orthorhombic lead zirconium oxide, B_O, 4f site with 2 Zr neighbours at a mean 2.05 Å | DFT-HSE06 (remark: this charge state isn't settled) | distance from the B atom to its nearest neighbour, O (charge +5) 1.37 Å | displacement of the B atom from the lattice site (charge +5) 2.39 Å | distance from the B atom to its nearest neighbour, Zr (charge -3) 2.32 Å | displacement of the B atom from the lattice site (charge -3) 0.12 Å | distance from the B atom to its nearest neighbour, Zr (charge -5) 2.35 Å | displacement of the B atom from the lattice site (charge -5) 0.10 Å